DFT results

crystal & system & method & remark & energy at a distance of 0.08 Å along the path minus the initial energy [meV per 4-atom cell] & energy at a distance of 0.18 Å along the path minus the initial energy [meV per 4-atom cell] & energy at a distance of 0.27 Å along the path minus the initial energy [meV per 4-atom cell] & energy at a distance of 0.38 Å along the path minus the initial energy [meV per 4-atom cell] & energy at a distance of 0.48 Å along the path minus the initial energy [meV per 4-atom cell] \\
\hline
an SnS-type monolayer of SnGeTe2 (Ge and Te above, Sn and Te below) & uniform polarization reversal at fixed lattice, s is the path length over all atoms & r2SCAN+rVV10 & not checked against measurements & 10.4 & 36.9 & 64.0 & 85.2 & 90.7 \\